Computed values

| crystal | space group | system | theory | remark | result |
|---|---|---|---|---|---|
| orthorhombic Co₆Mg₃Al₂Si | Immm, No. 71 | P = 1.5 GPa | HSE | - | D(E) averaged from about 0.4 eV below to about 0.4 eV above EF 0.204 states/eV per atom |
| orthorhombic Fe₃CoPtNi₇ | Pmmm, No. 47 | +1% (001) biaxial strain, out-of-plane dimension fixed | GGA-PBEsol | - | D(E) averaged from about 0.4 eV below to about 0.4 eV above EF 0.859 states/eV per atom; spin polarization around the Fermi energy -55.99 %; maximum spin magnetic moment on a single atom 2.916 μ_B; total energy per atom referenced to zero strain 3.321 meV atom⁻¹; average in-plane stress (tensile positive) 4.703 GPa |
| orthorhombic Cr₃C | Pnma, No. 62 | - | optB88-vdW | - | D(E) averaged from about 0.4 eV below to about 0.4 eV above EF 0.854 states/eV per atom |
| trigonal ordered HfSe₁.₈Te₀.₂ | P3m1, No. 156 | - | HSE06+D3(BJ) | - | D(E) averaged from about 0.4 eV below to about 0.4 eV above EF 0.116 states/eV per atom |
| orthorhombic In₂Au₄SbBi | F222, No. 22 | - | r²SCAN | doubtful | D(E) averaged from about 0.4 eV below to about 0.4 eV above EF 0.386 states/eV per atom |
| orthorhombic B₅Al₃PSb₇ | Pmm2, No. 25 | -2.4% uniaxial strain parallel to [100] | GGA-PBEsol | - | D(E) averaged from about 0.4 eV below to about 0.4 eV above EF 0.128 states/eV per atom; total energy per atom referenced to zero strain 3.726 meV atom⁻¹; stress along the uniaxial loading direction (positive for tension) -2.403 GPa |
| Ru6Ag6CuNi3 | Fmm2 | +2.25% shear strain between [001] and [100] | HSE | - | D(E) averaged from about 0.4 eV below to about 0.4 eV above EF 0.594 states/eV per atom |
| orthorhombic Zn₂Ni₁₂CuAg | Cmmm, No. 65 | - | optPBE-vdW | - | D(E) averaged from about 0.4 eV below to about 0.4 eV above EF 1.328 states/eV per atom; spin polarization around the Fermi energy -39.52 %; maximum spin magnetic moment on a single atom 0.445 μ_B |